We ran harmonic transition-state theory on RPBE//rev-vdW-DF2 on the elementary step BHN(C(CH₃)(NCH₃))(CH₃)* → BN(C(CH₃)(NCH₃))(CH₃)* + H* on the (101̄5) surface of ruthenium (remark: a bond is so stretched that an adsorbate may be little more than its pieces) and found that its lg(k_fwd/s⁻¹) at 200 °C is 9.1, its lg(k_fwd/s⁻¹) at 300 °C is 9.7 and its lg(k_fwd/s⁻¹) at 400 °C is 10.1.

We ran harmonic transition-state theory on optB88-vdW//rev-vdW-DF2 on the reaction Mo(CH3C(CH2)(CH3)N)* → Mo* + CH3C(CH2)(CH3)N* on Mo(321) (remark: the same calculation in rev-vdW-DF2 missed its lab check on barriers; an earlier saddle may be higher) and found that its lg(k_fwd/s⁻¹) at 200 °C is 5.7, its lg(k_fwd/s⁻¹) at 300 °C is 7.1, its lg(k_fwd/s⁻¹) at 400 °C is 8.1 and its log10(k_rev/s⁻¹) at 300 °C, per site at unit coverages is 5.5.

We ran harmonic transition-state theory on RPBE//rev-vdW-DF2 on the surface step CCHCHCHCHC* + O* → CCHCHCCHC* + OH* on the (111) face of rhodium and found that its log10(k_f/s⁻¹) at 200 °C, per site at unit coverages is 1.2, its log10(k_f/s⁻¹) at 300 °C, per site at unit coverages is 3.4, its log10(k_f/s⁻¹) at 400 °C, per site at unit coverages is 5.0 and its log10(k_rev/s⁻¹) at 300 °C, per site at unit coverages is 7.5.

We ran harmonic transition-state theory on RPBE//rev-vdW-DF2 on the reaction cyclo[CH(CH₂CH₃)CH₂CH₂CH₂CH₂]* → cyclo[C(CH₂CH₃)CH₂CH₂CH₂CH₂]* + H* on Al-terminated RuAl(100) (remark: the reactant is unbound in this method, so this means little) and found that its lg(k_fwd/s⁻¹) at 200 °C is -7.2, its lg(k_fwd/s⁻¹) at 300 °C is -3.8 and its lg(k_fwd/s⁻¹) at 400 °C is -1.5.

When the reaction Ru(tmm)(CO)* → Ru(tmm)* + CO* on Ru/Si-terminated CsCl-type RuSi(110) (tmm: trimethylenemethane) is calculated with harmonic transition-state theory on optB88-vdW//rev-vdW-DF2 (remark: the same calculation in rev-vdW-DF2 missed its lab check on barriers), the lg(k_fwd/s⁻¹) at 200 °C is 7.4, the lg(k_fwd/s⁻¹) at 300 °C is 8.3, the lg(k_fwd/s⁻¹) at 400 °C is 9.0 and the log10(k_rev/s⁻¹) at 300 °C, per site at unit coverages is 10.5.

When the Langmuir–Hinshelwood reaction of NH₃* with F* yielding NH₂* and HF* on N-terminated epsilon-TaN(101̄1) is calculated with harmonic transition-state theory on rev-vdW-DF2 (remark: this method missed its lab check on barriers; the saddle has no imaginary mode on a rigid slab; a reactant or product has no intact minimum), the log10(k_f/s⁻¹) at 200 °C, per site at unit coverages is -8.6, the log10(k_f/s⁻¹) at 300 °C, per site at unit coverages is -5.0 and the log10(k_f/s⁻¹) at 400 °C, per site at unit coverages is -2.5.

We ran harmonic transition-state theory on rev-vdW-DF2 on the reaction Mo((CH3)3CN)(N(CH3)2)* → Mo(N(CH3)2)* + (CH3)3CN* on Si-terminated tetragonal MoSi2(112) (remark: this method missed its lab check on barriers; an earlier saddle may be higher; the saddle is mainly another motion than the bond's breaking) and found that its lg(k_fwd/s⁻¹) at 200 °C is -1.9, its lg(k_fwd/s⁻¹) at 300 °C is 0.6, its lg(k_fwd/s⁻¹) at 400 °C is 2.4 and its log10(k_rev/s⁻¹) at 300 °C, per site at unit coverages is 1.8.